Formula; Symmetry; Theory; Remark; Harmonic average of the effective mass of holes over crystal directions [m₀]
tetragonal NaLiAl₂Se₄; No. 82; TASK; doubtful; 0.801
rhombohedral Mg₆BeSe₃Te₄; No. 160; r²SCAN-L; -; 0.615